Simulation summary

PBEsol+D3(BJ)-ATM run on Sr6RhSb2, (10-10) film, about 8 Å thick (on the ordered crystal's own axes), with Ba for the outermost Sr finished: work function Φ = 2.26 eV
r²SCAN run on Mg₅Y₆Bi (space group Immm, no. 71), neutral Y vacancy (next to 1 Bi, 7 Mg and 6 Y), 24 atoms per supercell (remark: doubtful: the result may have an error that comes from the set-up or the analysis) finished: average nearest-neighbor outward relaxation at the defect site = -0.115 Å
HSE run on TaNb14Rh (space group P4/mmm), neutral Ta-on-Nb antisite (site 4 of 5), 32-atom cell finished: near-Fermi-level density of states (DOS, window half-width ≈ 0.4 eV) = 0.960 states/eV per atom
PBE0 run on Al₆C₃N₂ (space group R3̄m, no. 166), Bi at the Al position (next to 3 C), 1 in every 18 substituted (remark: doubtful: the k-mesh, or the interpolation on it, may be too coarse) finished: net μ_spin per cell = 0.000 μ_B
PBEsol+D3(BJ) run on MgB₂C₂ (001) surface (space group Pnnm, no. 58), 6.9 Å thick film finished: conduction band minimum below the vacuum level = 3.80 eV
r2SCAN+rVV10 run on InGeI3 (space group Cmcm), neutral In vacancy, 30-atom cell, from the pure elements finished: formation enthalpy = 1.22 eV
r²SCAN run on MgPd6Ga8, (10-11) film, about 12 Å thick (on the ordered crystal's own axes) finished: near-Fermi-level density of states (DOS, window half-width ≈ 0.2 eV) = 0.284 states/eV per atom
MACE-MPA-0+D3(BJ) (machine-learned potential) run on KLiMgO₂ (space group C2/m, no. 12) finished: Voigt–Reuss–Hill shear modulus = 31.40 GPa, Young's modulus E in the Hill approximation = 79.44 GPa, VRH Poisson's ratio = 0.265, vL (polycrystal) = 6.126 km/s, transverse wave speed cT in a polycrystalline solid = 3.464 km/s, Debye temperature from elastic constants = 488.0 K
HSE run on ζ-V₂O₅ (space group C2/m, no. 12) finished: calculated largest gap near EF = 2.849 eV, calculated HOMO-LUMO gap = 2.849 eV; vs expt.: V2O5 (Pmmn): band gap 2.24 eV (single crystal, semiconducting state)
r²SCAN run on Ca₂Pd₂Au₃ (001) surface (space group C2/m, no. 12), 12.8 Å thick film finished: work function Φ = 4.43 eV
vdW-DF2 run on BaLa₂FeS₅ (space group I4/mcm, no. 140), neutral Ba vacancy, 36-atom host supercell, chemical potentials taken from the elemental phases (remark: doubtful: it includes the strain energy of another functional's geometry) finished: formation enthalpy = 5.26 eV
GGA-PBEsol run on Ca₂VO₃ (space group Immm, no. 71), neutral O vacancy (site 1 of 2), 36-atom host supercell, chemical potentials taken from the elemental phases finished: formation enthalpy = 5.97 eV
r2SCAN+rVV10 run on MgIn₂GeN₄ (space group I4̄2m, no. 121), Sb at the Mg position, 1 in every 4 substituted (remark: doubtful: it includes the strain energy of another functional's geometry) finished: energy of substitution = 5.26 eV
HSE run on Na₂MgSnSe₄ (space group I4̄, no. 82) finished: calculated minimum direct band gap = 2.657 eV, directionally averaged hole effective mass (harmonic mean) = 0.623 m₀
HSE06+D3(BJ) run on Sb₄Te₃ (space group C2/m, no. 12), I at the Te position (site 2 of 3), 1 in every 18 substituted (remark: doubtful: it includes the strain energy of another functional's geometry) finished: energy of substitution = -0.02 eV
PET-OMat-S (machine-learned potential) run on Nb4Sn3 (space group I4/mmm) finished: Voigt–Reuss–Hill shear modulus = 62.59 GPa, Young's modulus E in the Hill approximation = 162.2 GPa, elastic tensor component C11 = 202.7 GPa, elastic tensor component C12 = 112.3 GPa, elastic tensor component C13 = 87.06 GPa, elastic tensor component C33 = 212.7 GPa
GGA-PBEsol run on Sc₃Hf₅N₈ (space group R3̄m, no. 166), neutral Sc vacancy, 32-atom host supercell, chemical potentials taken from the elemental phases finished: formation enthalpy = 3.90 eV
r2SCAN+D3(BJ) run on TaMo₂Se₆ (space group Cm, no. 8), two-dimensional (2D) nanosheet, number of layers: 1 finished: enthalpy of formation = -0.71 eV/atom
HSE run on IrCo₂Ni, (112̄0)-oriented film, thickness ≈ 8 Å (remark: doubtful: the run may have ended in a false, metastable or unconverged electronic or spin state) finished: magnetization M = 1.38 Bohr magnetons per atom
r²SCAN run on ZnMoN₂ (112̄0) surface (space group P6₃mc, no. 186), 7.2 Å thick film finished: conduction band minimum below the vacuum level = 3.84 eV
WC run on PtNiSi₂ (space group P2₁/m, no. 11) finished: near-Fermi-level density of states (DOS, window half-width ≈ 0.4 eV) = 0.314 states/eV per atom
r²SCAN run on Fe₃Al₅ (110) surface (space group P4/mmm, no. 123), 10.4 Å thick film (remark: doubtful) finished: work function Φ = 4.52 eV
AM05 run on ordered Na₀.₁₂₅Li₀.₈₇₅ (space group Im3̄m, no. 229) finished: near-Fermi-level density of states (DOS, window half-width ≈ 0.4 eV) = 0.464 states/eV per atom, highest phonon frequency at q = 0 for the cell used in the calculation = 303.2 cm-1, ΔE_mix vs. Im3̄m Na and Im3̄m Li = 23.97 meV atom⁻¹
GGA-PBEsol run on Pb₇S₃SeTe₃ (space group Cm, no. 8) finished: calculated largest gap near EF = 0.270 eV, calculated HOMO-LUMO gap = 0.270 eV
HSE run on Ti₃Ta₂C₄ (space group C2/m, no. 12), Pb at the Ta position, 1 in every 6 substituted finished: near-Fermi-level density of states (DOS, window half-width ≈ 0.4 eV) = 0.247 states/eV per atom
HSEsol run on Pt3Cu2 (space group P4/m) finished: near-Fermi-level density of states (DOS, window half-width ≈ 0.4 eV) = 0.579 states/eV per atom
r2SCAN+SOC run on ScZr₄Cu (space group P4/mmm, no. 123) (remark: doubtful: it includes the strain energy of another functional's geometry) finished: enthalpy of formation = -0.04 eV/atom
r2SCAN+SOC run on La₂Pd₃ZnGe₄ (space group C222, no. 21), Cu at the Ge position (site 2 of 3), 1 in every 12 substituted finished: near-Fermi-level density of states (DOS, window half-width ≈ 0.4 eV) = 0.399 states/eV per atom
TM run on Sr₃As₂ (010) surface (space group Immm, no. 71), 6.0 Å thick film finished: conduction band minimum below the vacuum level = 2.46 eV
GGA-PBEsol run on VMo₂NbS₈ (space group Cm, no. 8), neutral Mo vacancy (site 2 of 2), 24 atoms per supercell (remark: doubtful: the cell, or its vacuum, may be too small for this result) finished: near-Fermi-level density of states (DOS, window half-width ≈ 0.4 eV) = 0.423 states/eV per atom
HSEsol run on ordered Cd₀.₈Hg₀.₂Se (100) surface (space group I4̄m2, no. 119), 6.5 Å thick film finished: calculated minimum direct band gap = 1.984 eV
r2SCAN+rVV10 run on monoclinic As2Se3 (space group P21/c), Sb substituting for Se (site 2 of 3), 1 in 24 finished: net μ_spin per cell = 1 μ_B, maximum local spin moment = 0.337 μ_B